Simulation summary

An In atom (bonded to 5 O; 3.06 Å from the defect) at an O vacancy (charge 0; the missing O was bonded to 3 In and 1 Zn; nearest metals In at 1.8 Å, Zn at 1.8 Å, In at 2.5 Å, In at 3.1 Å and Zn at 3.6 Å) in a-In–Ga–Zn–O with cation ratio In:Ga:Zn = 4:2:3 was studied in r²SCAN (remark: not checked against measurements; a learned potential made the glass; with the core hole its sign may differ), where its initial-state contribution to the In 1s binding energy shift from the average over In atoms in the defect-free film equals 0.25 eV and its initial-state contribution to the In 1s binding energy shift, referenced to the same atom with no defect present equals 0.06 eV.
the gas-phase reaction CH3CH2NHCH3 → CH3NH2 + C2H4 was studied in r2SCAN-D4//PBE0-D3(BJ) (remark: not checked against measurements), where its reaction enthalpy at 298 K equals 85.8 kJ mol⁻¹.
The etch step *CoI + *I → CoI2(g) (the Co is an adatom, and takes I from the terrace) on Co(0001) with 4.8 I per nm² on its terrace (0.84 nm² cell) was studied in r2SCAN+rVV10 (remark: not checked against measurements; another form of the site takes a further ligand with no barrier; other bonds change too), where its reaction barrier with respect to the path's starting point equals 0.16 eV and its reverse barrier from the adsorbed products equals 0.04 eV.
Within r2SCAN ΔSCF on r2SCAN+rVV10 geometries, a Zr atom (bonded to 3 N and 5 C) of intact adsorbed ZrCp(NMe2)3 on bare RuAl(110) (coverage 1.00 per nm²) (remark: not checked against measurements; less sure for a transition metal in a compound) is found to have a core-level Zr 3d5/2 binding-energy shift (relative to Zr bonded to 3 N and 5 C in gaseous ZrCp(NMe2)3, after adding the adsorbate-free surface's work function) of -0.35 eV, an initial-state part of the Zr 3d5/2 shift (relative to Zr bonded to 3 N and 5 C in gaseous ZrCp(NMe2)3, after adding the adsorbate-free surface's work function) of 2.15 eV and a final-state (screening) part of the Zr 3d5/2 shift (relative to Zr bonded to 3 N and 5 C in gaseous ZrCp(NMe2)3, after adding the adsorbate-free surface's work function) of -2.50 eV.
(cyclopentadienyl)tris(dimethylamido)hafnium adsorbed on a full inhibitor layer of benzotriazole (bound by benzotriazole + OH* → C6H4N3* + H2O; 2.1 per nm²) on a-SiO₂ with an OH site density of 4.1 sites/nm² (A = 1.45 nm², P = 10 Pa) was studied in transition-state theory on ωB97M-V//r2SCAN+rVV10 (remark: not checked against measurements; one patch of a glass that a learned potential made; the slab has a lower form; with estimated vibrations), where its lg θeq for molecular adsorption at 250 °C, with no reactions considered equals -5.2.
Within HSE06 on r2SCAN geometries, an O atom (bonded to 3 In and 1 Ga at 1.97 to 2.20 Å) in amorphous InGaZnO4 of low density (5.24 g/cm³) (defect-free, quenched sample 1) (remark: such values missed their lab check; a learned potential made the glass) is found to have a C_Q (e²qQ/h) of ¹⁷O of -3.20 MHz.
Within r2SCAN on r2SCAN+rVV10 geometries, a surface Ir atom (bonded to O and 9 Ir, and to C of the adsorbate; 1.2 Å below the adsorbate-free surface's top heavy atom; one of 2 alike) beside reacted Mo(CO)6 (split into C5MoO5 (on Ir and O) and CO (on Ir)) on Ir(111), with a quarter layer of O in fcc hollows (2×2) (coverage 0.98 per nm²) (remark: other products may be lower) is found to have a Bader charge on Ir in the ground state of 0.28 e, a Bader charge on Ir in the core-hole state, including the charge of the hole of 0.12 e and a full span of initial-state Ir 4f7/2 XPS shifts within the set of like atoms (highest − lowest) of 0.06 eV.
Within B3LYP-D4/C-PCM with no outer waters, the [Cu(C₂H₈N₂)(OH)(H₂O)₂]⁺ cation in water (square pyramidal, doublet, ligand bound by 2 amine N; ligand, in any protonation state: ethylenediamine) is found to have an O–H bond length for the most positively charged H of 0.972 Å, a ZPE of 460.9 kJ mol⁻¹ and a coordination number of copper of 5.
Within HSE06 on r2SCAN geometries, a Zn atom (bonded to 4 O; 4.00 Å from the defect) at an O vacancy (charge 0; the missing O was bonded to 4 Zn; nearest metals Zn at 1.7 Å, Zn at 1.9 Å, Zn at 2.1 Å, Zn at 2.8 Å and Zn at 2.9 Å) in amorphous In-Zn oxide (In:Zn = 1:5) (remark: such values missed their lab check; a learned potential made the glass; it may ionize in a larger cell) is found to have a ⁶⁷Zn quadrupolar coupling constant C_Q of 15.6 MHz.
cation-codoped polar orthorhombic ZrO₂ containing Y (9.38% of cation sites) and V (9.38% of cation sites) (zero stress, single Zr₂₆Y₃V₃O₆₄ SQS, single domain, axis 1 ∥ long axis, axis 3 ∥ P (fluorite reference)) was studied in LDA (remark: not checked against measurements; uncertain, as one strain is very soft), where its d31 piezoelectric coefficient equals 0.6 pm/V, its d32 piezoelectric coefficient equals -3.6 pm/V, its d15 piezoelectric coefficient equals -2.3 pm/V and its d24 piezoelectric coefficient equals 12.8 pm/V.
Within rev-vdW-DF2 with HSE06 band edges, P on the O site (P(O)) in monoclinic ZrO₂ (Wyckoff position 4e, coordinated by 3 Zr and 1 O at 2.21 Å on average, Δμi = 0 for all elements (elemental references)) (remark: not checked against measurements) is found to have a defect formation enthalpy with the Fermi energy at midgap of 6.63 eV and a q minimizing the formation energy E_f(q) at EF = Eg/2 above the VBM of 3 e.
Within RPBE//r2SCAN+rVV10, the reaction HF(g) → F(surface) + 1/2 H2(g) on clean NiAl(110) surface after uptake of 1.1 F atoms/nm² (0.92 nm^2 surface supercell) (remark: r2SCAN+rVV10 missed its lab check) is found to have an integral reaction energy at this coverage, averaged from zero coverage of -0.72 eV.
the reaction SiH3SiH2SiH2* → SiH3SiH2* + SiH2* on Si/Ti-terminated C54-TiSi2(131) (axes a < b < c) was studied in rev-vdW-DF2 (remark: this method missed its lab check; a bond is so stretched that an adsorbate may be little more than its pieces; the barrier may be too low, as DFT didn't follow the whole path), where its activation energy from the adsorbed reactant equals 0.74 eV.
Within PBEsol, diffusion of the Mg(Ta)-V(Ta) complex in θ-TaN in P6̄m2 (path: the lowest for long-range travel within one plane) (remark: not checked against measurements) is found to have a lowest eigenvalue of the saddle-point elastic dipole tensor relative to the orientation-averaged ground state (positive for lattice expansion) of -3.1 eV, an intermediate principal value of the saddle-point elastic dipole tensor relative to the orientation-averaged ground state (positive = expansive) of -2.8 eV and a highest principal value of the activation elastic dipole tensor (saddle point minus orientation-averaged ground state, positive for expansion) of 6.0 eV.
Within rev-vdW-DF2 with spin-orbit coupling, a vertical heterostructure of one WS₂ monolayer on one polar α-In₂Se₃-type Al₂Se₃ monolayer (cells: 2×2 on √3×√3, twist: 30°, polar layer: strained to match, dipole toward WS₂, fourfold side at the interface) (remark: not checked against measurements) is found to have a valence band maximum relative to the vacuum above (at Γ in the supercell's folded zone) of -4.573 eV, a share of the VBM partial charge density in layer 1 from the bottom of 100 %, a share of the VBM partial charge density in layer 2 from the bottom of 0.00 %, a conduction band minimum relative to the vacuum above (at K in the supercell's folded zone) of -4.123 eV, a share of the CBM partial charge density in layer 1 from the bottom of 1 % and a share of the CBM partial charge density in layer 2 from the bottom of 99 %.
the reaction cyclo[CH(SiH)CHCHCHCH]* → (Cp)* + SiH* on Ni/Si-terminated NiSi(010) (axes b < a < c) was studied in r2SCAN+rVV10//rev-vdW-DF2 (remark: the same calculation in rev-vdW-DF2 missed its lab check), where its activation energy from the adsorbed reactant equals 0.80 eV.